Simulation summary

We ran HSE06+D3 on an ultrathin sheet of TiS₂ (#186) (layer number N = 1) and found that its electron affinity χ is 5.49 eV.
When a Co-on-Fe substitution (Co_Fe) in a sheet of FeYF₆ (25% Co doping) is calculated with GGA-PBEsol, the electron affinity χ is 7.48 eV.
We ran SCAN+rVV10 on the ordered Mg₀.₅Hg₀.₅Te (100) surface (#31) (11.5 Å thick film) and found that its electron affinity χ is 4.05 eV.
We ran optB88-vdW on an ultrathin sheet of Pt₂SnTiSe₈ (#8) (2 monolayers) and found that its electron affinity χ is 5.12 eV.
When the InSbSnS (112̄0) surface (#160) (9.5 Å thick film) is calculated with GGA-PBEsol, the electron affinity χ is 3.94 eV.
When the (11-20) surface of Na2SrO2 (P-3m1) (9.4 Å film) is calculated with r²SCAN, the electron affinity χ is 1.41 eV.
We ran GGA-PBEsol on the Cu₂LiCsBr₄ (010) surface (#23) (12.5 Å thick film) and found that its electron affinity χ is 2.86 eV.
When the (110) surface of CdF2 (P42/mnm) (7.2 Å film) is calculated with BEEF-vdW, the electron affinity χ is 5.61 eV. Experiment gives CdF2 (fluorite, Fm-3m) an electron affinity of 4 eV (single crystal, photoemission yield).